Computed values

When ordered GaTe₀.₅Se₀.₅ [#160] (+2.25% uniaxial strain along [1-100]) is calculated with PBE+D3(BJ), the mean lateral strain ε_lat is -0.570 %.
We ran r2SCAN on GeTi3O8 [C2/m] and found that its cell volume per atom is 10.1 Å³ per atom.
We ran PBEsol on Cs3BrI2 [I4/mmm] (-1.5% biaxial strain in the (001) plane) and found that its cell volume per atom is 51.5 Å³ per atom.
We ran PBEsol on Mg3 S2 Se1 [#156] (at 3 GPa) and found that its compression modulus is 66 GPa.
When ScGa2Al2N5 [Cm] is calculated with PBE, the energy relative to the ordered C2/m structure is -2.907 meV/atom.
When Fe2 Mn1 Ni5 [#47] is calculated with PBE, the cell volume per atom is 11.5 Å³ per atom.
We ran PET-MAD-S 1.6 (machine-learned potential) on In2TeS [P4/mbm] and found that its frequency of the highest optical mode at Γ in the computed cell is 312.0 cm^-1 and its energy relative to the ordered Fmmm structure is -14.88 meV/atom.
When KYHf2O6 [Fm-3m] (on the lattice of KLaHf2O6) is calculated with PBE, the electron effective mass is 0.55 m0.